DFT results

optB88-vdW//rev-vdW-DF2 run on elementary step CH3C(C)C(C)CH3* + * → CH3C(C)CCH3* + C* on Ru(0001) (remark: the same calculation in rev-vdW-DF2 missed its lab check) finished: activation barrier relative to the adsorbed reactant = 1.31 eV
optB88-vdW//rev-vdW-DF2 run on the reaction CH2N* → CH2* + N* on Ni/Si-terminated NiSi(111) (remark: the same calculation in rev-vdW-DF2 missed its lab check) finished: activation barrier relative to the adsorbed reactant = 1.51 eV
rev-vdW-DF2 run on the reaction MoCl4* → MoCl3* + Cl* on Mo(110) precovered with 6.2 O per nm², 1.12 nm² cell (remark: this method missed its lab check on clean surfaces' barriers; the layer rearranges into a higher form than its reference, and a lower one may exist; it may split as it lands) finished: activation barrier relative to the adsorbed reactant = 0.42 eV
RPBE//rev-vdW-DF2 run on reaction Al(C2H5)(EtCp)* → Al(C2H5)* + (EtCp)* on Al/Ni-terminated NiAl(110) finished: activation barrier relative to the adsorbed reactant = 0.44 eV
RPBE//rev-vdW-DF2 run on conversion of adsorbed N2H4 to 2 NH2 adsorbates on acac/Rh(111) at a surface ligand density of 1.3 nm⁻², 1.57 nm² cell, acac: acetylacetonate finished: activation barrier relative to the adsorbed reactant = 0.46 eV, reverse activation barrier from the separately adsorbed products = 1.50 eV
RPBE//rev-vdW-DF2 run on MoO2(NH3)Cl2* dissociation to MoO2(NH3)Cl* and Cl* on the Mo/N termination of β-Mo2N(001) finished: activation barrier relative to the adsorbed reactant = 0.36 eV
r2SCAN+rVV10//rev-vdW-DF2 run on reaction cyclo[CH2CH2CH2CHCHCH]* → chd* + H* on N/Ti-terminated TiN(100), chd: 1,3-cyclohexadiene (remark: the same calculation in rev-vdW-DF2 missed its lab check) finished: activation barrier relative to the adsorbed reactant = 1.36 eV
rev-vdW-DF2 run on dissociation of adsorbed CH3CH2CH2 into adsorbed CH3CH2CH and H on Ir(211) (remark: this method missed its lab check) finished: activation barrier relative to the adsorbed reactant = 0.11 eV
optB88-vdW//rev-vdW-DF2 run on reaction RuCp2* → Ru(cyclo[CCHCHCHCH])(Cp)* + H* on Al-terminated RuAl(100) precovered with 22.3 Ru per nm², A = 1.61 nm² (remark: the same calculation in rev-vdW-DF2 missed its lab check on clean surfaces' barriers; it may split as it lands; the barrier may be far too high, as the path may not begin at the reactant's lowest pose; the program warned about an electronic state; the search may have missed a lower arrangement of the layer) finished: activation barrier relative to the adsorbed reactant = 1.38 eV
RPBE//rev-vdW-DF2 run on dissociation of cyclo[CH2CH2CH2CH2CH2CH]* into cyclo[CH2CH2CH2CH2CHCH]* and H* on the Si-terminated (112) surface of tetragonal WSi2 finished: activation barrier relative to the adsorbed reactant = 1.79 eV
RPBE//rev-vdW-DF2 run on dissociation of Ta(NH2)F5* into Ta(NH2)F4* and F* on N-terminated ε-TaN(10-11) (remark: a bond is so stretched that an adsorbate may be little more than its pieces; the path may not begin at the reactant's pose; the saddle is mainly another motion than the bond's breaking; the top lies below the separated reactants or products) finished: activation barrier relative to the adsorbed reactant = -0.23 eV